{"formula": "Bi4V2O11", "sg": "P-1, triclinic", "case": "W replacing vanadium (W_V), 1 in 4", "xc": "DFT (PBEsol)", "remark": "doubtful: differences from other cells or methods may come from unequal k-meshes, smearings or other settings", "largest spin moment on one atom [μB]": 0.232}
{"formula": "Li4NbFe3O12", "sg": "P2", "xc": "DFT (r2SCAN)", "remark": "not the ground state", "largest spin moment on one atom [μB]": 2.360}
{"formula": "Ba2PrSbO6(10-10) surface", "sg": "R-3, rhombohedral", "case": "3.5 Å film", "xc": "PBEsol+SOC", "largest spin moment on one atom [μB]": 1.357, "largest orbital moment on one atom, in size [μB]": 0.626}
{"formula": "Rb2VF2Cl4(110) surface", "sg": "C2/m, monoclinic", "case": "22.4 Å film", "xc": "hybrid DFT (HSE06)", "largest spin moment on one atom [μB]": 0.810}
{"formula": "Co3In2O8(110) surface", "sg": "C2/m, monoclinic", "case": "9.9 Å film", "xc": "HISS", "largest spin moment on one atom [μB]": 2.303}
{"formula": "trirutile-type MgBi2O6", "case": "Au replacing Mg (Au_Mg), 1 in 4", "xc": "DFT (r2SCAN)", "largest spin moment on one atom [μB]": 0.452}
{"formula": "HfZrVS6", "case": "nanosheet", "xc": "DFT (PBEsol)", "largest spin moment on one atom [μB]": 0.928}
{"formula": "Pt4Ni", "sg": "I4/m, tetragonal", "case": "neutral vacancy on the Ni sublattice (V_Ni), 30-atom cell", "xc": "HISS", "largest spin moment on one atom [μB]": 1.497}